Computed values

orthorhombic Rb9In5As8 in #68 | r2SCAN+rVV10 | formation energy -0.57 eV per atom
cubic Hf3As4 in #220, (321) face | r²SCAN | surface energy 0.93 J/m²